Computed values

Q: What does SCAN give for W3Mo3Ta2 (No. 47) (SL with (m, n) = (1, 1)) (remark: doubtful: it includes the strain energy of another functional's geometry)?
A: The E_f is -0.10 eV atom⁻¹.

Q: What does RPA@r²SCAN give for MoV2Ti (No. 71)?
A: The E_f is -0.02 eV atom⁻¹.

Task: estimate the HSE06 hybrid DFT result for InFe2 (No. 164) (remark: doubtful: it includes the strain energy of another functional's geometry).
Answer: E_f 0.16 eV atom⁻¹

Q: What does r2SCAN meta-GGA give for CdHgSTe (No. 160)?
A: The E_f is -0.39 eV atom⁻¹.

Task: estimate the DFT (PBEsol) result for Ga6CdLiCa2 (No. 115) (SL with (m, n) = (2, 2)).
Answer: E_f -0.40 eV atom⁻¹

Q: What does MACE-MPA-0 (machine-learned potential) give for PdPtZn2O4 (R-3m) (1 + 1 superlattice)?
A: The E_f is -0.90 eV atom⁻¹.

Task: estimate the DFT (PBEsol) result for Co4NbTi (No. 216) (SL with (m, n) = (1, 1)).
Answer: E_f -0.25 eV atom⁻¹

Q: What does HSE06 hybrid DFT give for V6TiHf (No. 99) (SL with (m, n) = (1, 1))?
A: The E_f is 0.07 eV atom⁻¹.

Task: estimate the DFT (PBEsol) result for WVLa2N4 (No. 51) (SL with (m, n) = (2, 2)).
Answer: E_f -1.23 eV atom⁻¹

Q: What does HSE06 hybrid DFT give for Fe3TiHfAs2 (No. 160) (SL with (m, n) = (2, 2))?
A: The E_f is -0.10 eV atom⁻¹.

Q: What does RPA@r²SCAN give for damiaoite (In2Pt)?
A: The E_f is -0.54 eV atom⁻¹.

Task: estimate the r2SCAN meta-GGA result for BaMg2Co (Cmcm) (remark: doubtful: it includes the strain energy of another functional's geometry).
Answer: E_f 0.18 eV atom⁻¹

Task: estimate the TM result for RuCoFeGe (No. 216) (SL with (m, n) = (1, 1)) (remark: doubtful: it includes the strain energy of another functional's geometry).
Answer: E_f -0.25 eV atom⁻¹

Q: What does mBEEF give for HgAs2 (No. 194) (remark: doubtful: it includes the strain energy of another functional's geometry)?
A: The E_f is 0.06 eV atom⁻¹.

Q: What does vdW-DF2 give for Mg2C3 (No. 12)?
A: The E_f is -0.12 eV atom⁻¹.
In experiments on Mg2C3 (hexagonal), the formation enthalpy is 79.5 kJ/mol (298.15 K).

Q: What does r²SCAN-L give for Ir3SiGe (No. 10) (SL with (m, n) = (1, 1)) (remark: doubtful: it includes the strain energy of another functional's geometry)?
A: The E_f is -0.34 eV atom⁻¹.

Q: What does PET-OMat-S (machine-learned potential) give for antifluorite Mg2C?
A: The E_f is 0.22 eV atom⁻¹.

Q: What does HSE06 hybrid DFT give for CoCrTi2 (No. 123) (remark: doubtful: it includes the strain energy of another functional's geometry)?
A: The E_f is 0.16 eV atom⁻¹.

Task: estimate the TPSS result for K2AlInSb2 (P21/m) (4 + 4 superlattice) (remark: doubtful: it includes the strain energy of another functional's geometry).
Answer: E_f -0.31 eV atom⁻¹

Q: What does DFT (PBEsol) give for Zr2Mn2Co2SnPb (P-4m2) (1 + 1 superlattice) (remark: not the ground state; doubtful: the cells may be in different spin or electronic states, so their differences needn't come from the stated change)?
A: The E_f is -0.05 eV atom⁻¹.

Task: estimate the DFT (PBEsol) result for Ti2ON (P4/mmm).
Answer: E_f -2.24 eV atom⁻¹

Task: estimate the DFT (PBEsol) result for VB (No. 62).
Answer: E_f -0.90 eV atom⁻¹
In the lab, VB (Cmcm) shows a formation enthalpy of -138.49 kJ/mol (298 K).

Task: estimate the rMS-RPBEl result for SnY2Ge (No. 38) (SL with (m, n) = (1, 1)) (remark: doubtful: it includes the strain energy of another functional's geometry).
Answer: E_f -0.87 eV atom⁻¹

Q: What does DFT-LDA give for Mg2CaS3 (No. 164) (remark: doubtful: it includes the strain energy of another functional's geometry)?
A: The E_f is -1.91 eV atom⁻¹.

Task: estimate the DFT (PBEsol) result for PbSnIr (No. 129) (SL with (m, n) = (1, 1)).
Answer: E_f -0.09 eV atom⁻¹

Task: estimate the HSE06 hybrid DFT result for InCuSeS (No. 25) (SL with (m, n) = (3, 3)).
Answer: E_f -0.61 eV atom⁻¹

Q: What does r²SCAN+SOC give for Pt3Al3Nb2 (No. 59) (SL with (m, n) = (2, 2)) (remark: doubtful: it includes the strain energy of another functional's geometry)?
A: The E_f is -0.60 eV atom⁻¹.

Task: estimate the AM05 result for Pt2B (P63/mmc) (remark: doubtful: it includes the strain energy of another functional's geometry).
Answer: E_f -0.20 eV atom⁻¹

Task: estimate the GAM result for CoVGe2 (No. 129).
Answer: E_f -0.22 eV atom⁻¹

Q: What does r²SCAN+SOC give for WTi (No. 221)?
A: The E_f is 0.14 eV atom⁻¹.

Task: estimate the DFT (PBEsol) result for Hf3Zr3GeBi2 (P3) (2 + 2 superlattice).
Answer: E_f -0.38 eV atom⁻¹

Task: estimate the r²SCAN+D3(BJ) result for Sn2Hf2S2Se5Te (No. 156) (SL with (m, n) = (2, 2)).
Answer: E_f -0.98 eV atom⁻¹